amorphous Al0.66Hf0.24Y0.1O1.62 / r2SCAN+rVV10 (remark: a learned potential made the glass) / Cahill-Pohl minimum thermal conductivity at 300 K: 1.1 W/(m K) / Cahill-Pohl minimum thermal conductivity at high temperature: 1.3 W/(m K) / longitudinal speed of sound: 5.82 km/s / transverse speed of sound: 3.22 km/s
amorphous aluminum hafnium oxynitride (Al0.55Hf0.45O0.827N0.599) / r2SCAN+rVV10 (remark: a learned potential made the glass) / Cahill-Pohl minimum thermal conductivity at 300 K: 1.1 W/(m K) / Cahill-Pohl minimum thermal conductivity at high temperature: 1.3 W/(m K) / longitudinal speed of sound: 5.74 km/s / transverse speed of sound: 3.09 km/s
amorphous Al0.78La0.22Ox / r2SCAN+rVV10 (remark: a learned potential made the glass) / Cahill-Pohl minimum thermal conductivity at 300 K: 1.1 W/(m K) / Cahill-Pohl minimum thermal conductivity at high temperature: 1.3 W/(m K) / longitudinal speed of sound: 6.16 km/s / transverse speed of sound: 3.33 km/s
amorphous Si0.84Ti0.16Ox / r2SCAN+rVV10 (remark: a learned potential made the glass) / Cahill-Pohl minimum thermal conductivity at 300 K: 0.98 W/(m K) / Cahill-Pohl minimum thermal conductivity at high temperature: 1.1 W/(m K) / longitudinal speed of sound: 5.50 km/s / transverse speed of sound: 3.25 km/s
amorphous Al0.75Hf0.25O1.63 / r2SCAN+rVV10 (remark: a learned potential made the glass) / Cahill-Pohl minimum thermal conductivity at 300 K: 1.2 W/(m K) / Cahill-Pohl minimum thermal conductivity at high temperature: 1.5 W/(m K) / longitudinal speed of sound: 6.37 km/s / transverse speed of sound: 3.43 km/s
amorphous Hf77Nb23 oxide / r2SCAN+rVV10 (remark: a learned potential made the glass) / Cahill-Pohl minimum thermal conductivity at 300 K: 0.90 W/(m K) / Cahill-Pohl minimum thermal conductivity at high temperature: 0.99 W/(m K) / longitudinal speed of sound: 4.69 km/s / transverse speed of sound: 2.46 km/s
amorphous Se0.64In0.2Ge0.1As0.06 / r2SCAN+rVV10 (remark: a learned potential made the glass; its conductivities tend to be high) / Cahill-Pohl minimum thermal conductivity at 300 K: 0.31 W/(m K) / Cahill-Pohl minimum thermal conductivity at high temperature: 0.32 W/(m K) / longitudinal speed of sound: 2.57 km/s / transverse speed of sound: 1.38 km/s
amorphous Ta0.58Ga0.42O2.08 / r2SCAN+rVV10 (remark: a learned potential made the glass) / Cahill-Pohl minimum thermal conductivity at 300 K: 0.81 W/(m K) / Cahill-Pohl minimum thermal conductivity at high temperature: 0.88 W/(m K) / longitudinal speed of sound: 4.25 km/s / transverse speed of sound: 2.34 km/s
amorphous Sn0.52Zn0.35W0.13O1.78 / r2SCAN+rVV10 (remark: a learned potential made the glass) / Cahill-Pohl minimum thermal conductivity at 300 K: 0.91 W/(m K) / Cahill-Pohl minimum thermal conductivity at high temperature: 1.0 W/(m K) / longitudinal speed of sound: 4.76 km/s / transverse speed of sound: 2.47 km/s
amorphous La56Al33Zr11 oxide / r2SCAN+rVV10 (remark: a learned potential made the glass) / Cahill-Pohl minimum thermal conductivity at 300 K: 0.84 W/(m K) / Cahill-Pohl minimum thermal conductivity at high temperature: 0.92 W/(m K) / longitudinal speed of sound: 4.91 km/s / transverse speed of sound: 2.55 km/s
amorphous silicon-carbon-nitrogen-hydrogen (16 at.% Si, 51 at.% C, 13 at.% N and 20 at.% H, 2.572 g/cc) / r2SCAN+rVV10 (remark: a learned potential made the glass; the alloy has partly unmixed) / Cahill-Pohl minimum thermal conductivity at 300 K: 1.8 W/(m K) / Cahill-Pohl minimum thermal conductivity at high temperature: 3.1 W/(m K) / longitudinal speed of sound: 10.6 km/s / transverse speed of sound: 6.02 km/s
amorphous Ti0.44Hf0.32Y0.24O1.88 / r2SCAN+rVV10 (remark: a learned potential made the glass) / Cahill-Pohl minimum thermal conductivity at 300 K: 1.0 W/(m K) / Cahill-Pohl minimum thermal conductivity at high temperature: 1.2 W/(m K) / longitudinal speed of sound: 5.40 km/s / transverse speed of sound: 2.80 km/s
amorphous La0.53Ti0.35Y0.12O1.68 / r2SCAN+rVV10 (remark: a learned potential made the glass) / Cahill-Pohl minimum thermal conductivity at 300 K: 0.85 W/(m K) / Cahill-Pohl minimum thermal conductivity at high temperature: 0.94 W/(m K) / longitudinal speed of sound: 5.00 km/s / transverse speed of sound: 2.53 km/s
amorphous silicon-carbon-nitrogen-hydrogen (49 at.% Si, 23 at.% C, 19 at.% N and 9 at.% H, 2.643 g/cc) / r2SCAN+rVV10 (remark: a learned potential made the glass) / Cahill-Pohl minimum thermal conductivity at 300 K: 1.5 W/(m K) / Cahill-Pohl minimum thermal conductivity at high temperature: 2.2 W/(m K) / longitudinal speed of sound: 9.46 km/s / transverse speed of sound: 5.87 km/s
amorphous Ta0.31Te0.69O2.16 / r2SCAN+rVV10 (remark: a learned potential made the glass) / Cahill-Pohl minimum thermal conductivity at 300 K: 0.62 W/(m K) / Cahill-Pohl minimum thermal conductivity at high temperature: 0.64 W/(m K) / longitudinal speed of sound: 3.31 km/s / transverse speed of sound: 1.91 km/s
amorphous Se0.74Ge0.26 / r2SCAN+rVV10 (remark: a learned potential made the glass; its conductivities tend to be high) / Cahill-Pohl minimum thermal conductivity at 300 K: 0.24 W/(m K) / Cahill-Pohl minimum thermal conductivity at high temperature: 0.24 W/(m K) / longitudinal speed of sound: 2.09 km/s / transverse speed of sound: 1.11 km/s
amorphous Si-Se-Ge (30 at.% Se and 20 at.% Ge, balance Si) / r2SCAN+rVV10 (remark: a learned potential made the glass; its conductivities tend to be high) / Cahill-Pohl minimum thermal conductivity at 300 K: 0.61 W/(m K) / Cahill-Pohl minimum thermal conductivity at high temperature: 0.65 W/(m K) / longitudinal speed of sound: 4.51 km/s / transverse speed of sound: 2.61 km/s
amorphous Zn0.64Al0.31In0.05O1.18 / r2SCAN+rVV10 (remark: a learned potential made the glass) / Cahill-Pohl minimum thermal conductivity at 300 K: 1.0 W/(m K) / Cahill-Pohl minimum thermal conductivity at high temperature: 1.2 W/(m K) / longitudinal speed of sound: 5.67 km/s / transverse speed of sound: 2.82 km/s
amorphous Hf0.94Y0.06O1.97 / r2SCAN+rVV10 (remark: a learned potential made the glass) / Cahill-Pohl minimum thermal conductivity at 300 K: 0.89 W/(m K) / Cahill-Pohl minimum thermal conductivity at high temperature: 0.98 W/(m K) / longitudinal speed of sound: 4.66 km/s / transverse speed of sound: 2.41 km/s
amorphous As0.4Se0.35Ge0.25 / r2SCAN+rVV10 (remark: a learned potential made the glass; its conductivities tend to be high) / Cahill-Pohl minimum thermal conductivity at 300 K: 0.34 W/(m K) / Cahill-Pohl minimum thermal conductivity at high temperature: 0.34 W/(m K) / longitudinal speed of sound: 2.67 km/s / transverse speed of sound: 1.46 km/s
amorphous Ge33Te47Se20 / r2SCAN+rVV10 (remark: a learned potential made the glass; its conductivities tend to be high) / Cahill-Pohl minimum thermal conductivity at 300 K: 0.26 W/(m K) / Cahill-Pohl minimum thermal conductivity at high temperature: 0.26 W/(m K) / longitudinal speed of sound: 2.27 km/s / transverse speed of sound: 1.25 km/s
amorphous Zn63In24Ga13 oxide / r2SCAN+rVV10 (remark: a learned potential made the glass) / Cahill-Pohl minimum thermal conductivity at 300 K: 0.92 W/(m K) / Cahill-Pohl minimum thermal conductivity at high temperature: 1.0 W/(m K) / longitudinal speed of sound: 5.03 km/s / transverse speed of sound: 2.49 km/s
amorphous La37Sc24Ti23Zr16 oxide / r2SCAN+rVV10 (remark: a learned potential made the glass) / Cahill-Pohl minimum thermal conductivity at 300 K: 0.98 W/(m K) / Cahill-Pohl minimum thermal conductivity at high temperature: 1.1 W/(m K) / longitudinal speed of sound: 5.66 km/s / transverse speed of sound: 2.93 km/s
amorphous Hf0.31Si0.25Al0.22Y0.22O1.78 / r2SCAN+rVV10 (remark: a learned potential made the glass) / Cahill-Pohl minimum thermal conductivity at 300 K: 0.97 W/(m K) / Cahill-Pohl minimum thermal conductivity at high temperature: 1.1 W/(m K) / longitudinal speed of sound: 5.05 km/s / transverse speed of sound: 2.71 km/s
amorphous As24Sb24Te29Se23 / r2SCAN+rVV10 (remark: a learned potential made the glass; its conductivities tend to be high) / Cahill-Pohl minimum thermal conductivity at 300 K: 0.25 W/(m K) / Cahill-Pohl minimum thermal conductivity at high temperature: 0.26 W/(m K) / longitudinal speed of sound: 2.25 km/s / transverse speed of sound: 1.19 km/s
amorphous Al50Si39Mg11 oxide / r2SCAN+rVV10 (remark: a learned potential made the glass) / Cahill-Pohl minimum thermal conductivity at 300 K: 1.3 W/(m K) / Cahill-Pohl minimum thermal conductivity at high temperature: 1.6 W/(m K) / longitudinal speed of sound: 7.01 km/s / transverse speed of sound: 3.90 km/s
amorphous Ta73Ti27 oxide / r2SCAN+rVV10 (remark: a learned potential made the glass) / Cahill-Pohl minimum thermal conductivity at 300 K: 0.83 W/(m K) / Cahill-Pohl minimum thermal conductivity at high temperature: 0.91 W/(m K) / longitudinal speed of sound: 4.38 km/s / transverse speed of sound: 2.36 km/s
amorphous Se0.57Ge0.35Sb0.08 / r2SCAN+rVV10 (remark: a learned potential made the glass; its conductivities tend to be high) / Cahill-Pohl minimum thermal conductivity at 300 K: 0.29 W/(m K) / Cahill-Pohl minimum thermal conductivity at high temperature: 0.30 W/(m K) / longitudinal speed of sound: 2.40 km/s / transverse speed of sound: 1.30 km/s
amorphous Ta0.65Ga0.35O2.15 / r2SCAN+rVV10 (remark: a learned potential made the glass) / Cahill-Pohl minimum thermal conductivity at 300 K: 0.74 W/(m K) / Cahill-Pohl minimum thermal conductivity at high temperature: 0.80 W/(m K) / longitudinal speed of sound: 4.00 km/s / transverse speed of sound: 2.20 km/s
amorphous Hf78Zr22 oxide / r2SCAN+rVV10 (remark: a learned potential made the glass) / Cahill-Pohl minimum thermal conductivity at 300 K: 0.95 W/(m K) / Cahill-Pohl minimum thermal conductivity at high temperature: 1.1 W/(m K) / longitudinal speed of sound: 5.03 km/s / transverse speed of sound: 2.61 km/s
amorphous Ta0.5La0.31Hf0.19O2.1 / r2SCAN+rVV10 (remark: a learned potential made the glass) / Cahill-Pohl minimum thermal conductivity at 300 K: 0.76 W/(m K) / Cahill-Pohl minimum thermal conductivity at high temperature: 0.82 W/(m K) / longitudinal speed of sound: 4.25 km/s / transverse speed of sound: 2.18 km/s
amorphous C48B42H10 at 1.727 g/cm³ / r2SCAN+rVV10 (remark: a learned potential made the glass) / Cahill-Pohl minimum thermal conductivity at 300 K: 1.7 W/(m K) / Cahill-Pohl minimum thermal conductivity at high temperature: 2.7 W/(m K) / longitudinal speed of sound: 10.3 km/s / transverse speed of sound: 6.01 km/s